Computed values

When Ag<sub>2</sub>CdSiSeTe<sub>3</sub> (space group Aem2) (Cm order with 42% unlike pairs) is calculated with DFT-r2SCAN, the m<sub>e</sub>* is 0.09 m₀.
We ran rVV10 on carbon diselenide (CSe<sub>2</sub>) (space group Cmce) (at 4 GPa) and found that its m<sub>e</sub>* is 0.62 m₀.
When LiH<sub>4</sub>PCO<sub>3</sub> (space group P2<sub>1</sub>/c) (+2.4% uniaxial strain along [010], other dimensions held) is calculated with r2SCAN+D3(BJ)-ATM, the m<sub>e</sub>* is 0.62 m₀.
We ran DFT-PBEsol on orthorhombic lead zirconate (+3% biaxial strain in the (001) plane, other dimensions held) and found that its m<sub>e</sub>* is 0.38 m₀.
We ran SOGGA on Cu<sub>2</sub>CaGeSe<sub>4</sub> (space group I-42m) and found that its m<sub>e</sub>* is 0.13 m₀.
When an isolated sheet of ScGeBiTe<sub>4</sub> (+1.5% biaxial strain in its plane) is calculated with DFT-r2SCAN, the m<sub>e</sub>* is 0.50 m₀.
We ran r2SCAN+SOC on LaTaO4 (space group Pbca) (-2.4% biaxial strain in the (001) plane) and found that its m<sub>e</sub>* is 0.57 m₀.
When CaSn3Zn2O6 (space group Cmm2) is calculated with rev-vdW-DF2, the m<sub>e</sub>* is 0.81 m₀.